HSE06 gives ScAuAg (I4mm) a density of states N(E) averaged over approximately EF ± 0.2 eV of 0.301 states/eV per atom and a ⟨vF⟩ of 6.525 10⁵ m/s.

LDA predicts that Mo (Fddd) has a density of states N(E) averaged over approximately EF ± 0.2 eV of 0.754 states/eV per atom and a ⟨vF⟩ of 5.053 10⁵ m/s.

optB86b-vdW predicts that NbMo₂CN₂ (Amm2) has a density of states N(E) averaged over approximately EF ± 0.2 eV of 0.339 states/eV per atom.

rSCAN predicts that ScIn2 (P6/mmm) has a density of states N(E) averaged over approximately EF ± 0.2 eV of 0.453 states/eV per atom and a ⟨vF⟩ of 5.160 10⁵ m/s.

r2SCAN gives WRu₃ (Pm-3m) a density of states N(E) averaged over approximately EF ± 0.2 eV of 0.850 states/eV per atom, a ⟨vF⟩ of 5.121 10⁵ m/s, a direction-averaged Drude plasma frequency of 7.639 eV and an orientation-averaged ρλ product of 5.617 10⁻¹⁶ Ω m².

PBEsol gives Sr₂AgAu₄Sb₃ (P-4m2) (cell parameters taken from Ba₂AgAu₄Sb₃) a density of states N(E) averaged over approximately EF ± 0.2 eV of 0.309 states/eV per atom.

r2SCAN predicts that Zr2NbSi2 (P4/mbm) has a density of states N(E) averaged over approximately EF ± 0.2 eV of 0.388 states/eV per atom.

vdW-DF3-opt2 predicts that YAu₅As (P4/mmm) has a density of states N(E) averaged over approximately EF ± 0.2 eV of 0.425 states/eV per atom.

LDA gives VWRhPt (Pmmm) a density of states N(E) averaged over approximately EF ± 0.2 eV of 0.563 states/eV per atom and a ⟨vF⟩ of 5.717 10⁵ m/s.

PBEsol predicts that Cu3AsTe2Se2 (C2) has a density of states N(E) averaged over approximately EF ± 0.2 eV of 0.364 states/eV per atom, a VRH shear modulus G of 20.96 GPa, a VRH Young's modulus of 56.84 GPa, a VRH Poisson's ratio of 0.356, a polycrystalline longitudinal sound velocity of 3.941 km/s and a polycrystalline shear wave velocity of 1.863 km/s.

r2SCAN gives Ba2RuZnO6 (Fm-3m) (-1% uniaxial strain along [111]) (remark: not the ground state) a density of states N(E) averaged over approximately EF ± 0.2 eV of 0.502 states/eV per atom, a DOS spin polarization near EF of 100 %, a largest single-site spin moment (m_max) of 1.187 Bohr magnetons, an elastic strain energy of 0.865 meV/atom and an axial stress under uniaxial loading (tensile positive) of -2.140 GPa.

mBEEF predicts that Y₂PtCd (Fm-3m) has a density of states N(E) averaged over approximately EF ± 0.2 eV of 0.532 states/eV per atom and a ⟨vF⟩ of 5.310 10⁵ m/s.

r2SCAN gives Al2At3 (I41/amd) (remark: doubtful: the k-mesh, or the interpolation on it, may be too coarse) a density of states N(E) averaged over approximately EF ± 0.2 eV of 0.445 states/eV per atom.

r2SCAN predicts that ZnAg (I4₁/amd) has a density of states N(E) averaged over approximately EF ± 0.2 eV of 0.170 states/eV per atom, a ⟨vF⟩ of 13.48 10⁵ m/s, a direction-averaged Drude plasma frequency of 8.182 eV, an ωp (basal plane) of 9.097 eV, a c-axis Drude plasma frequency of 5.942 eV and an orientation-averaged ρλ product of 10.89 10⁻¹⁶ Ω m².

vdW-DF2 gives NbF₄ (I4/mmm) (+1% strain applied along the [100] axis) a density of states N(E) averaged over approximately EF ± 0.2 eV of 0.554 states/eV per atom, an elastic strain energy of 0.717 meV/atom and an axial stress under uniaxial loading (tensile positive) of 2.390 GPa.

PBEsol predicts that delta′-Ti₂N (I4₁/amd) (-3% (100) biaxial strain, out-of-plane dimension fixed) has a density of states N(E) averaged over approximately EF ± 0.2 eV of 0.430 states/eV per atom, an elastic strain energy of 34.31 meV/atom and a ⟨σ∥⟩ (tension positive) of -15.94 GPa.